DFT results

According to r²SCAN+U, quadruple perovskite LaCu3Mn4O12 has a states at the Fermi level of 0.15 per eV per atom.